{"formula": "Sn₂Ga₂Zr₅", "sg": "Cmce", "xc": "r2SCAN", "E_f [eV atom⁻¹]": -0.61}
{"formula": "ScSi₂", "sg": "I4₁/amd", "xc": "r2SCAN", "E_f [eV atom⁻¹]": -0.50}
{"formula": "Al₄Zn", "sg": "I4/m", "xc": "r2SCAN", "E_f [eV atom⁻¹]": 0.03}
{"formula": "Au₅Ag₂La₄", "sg": "P2/m", "xc": "r2SCAN", "E_f [eV atom⁻¹]": -0.69}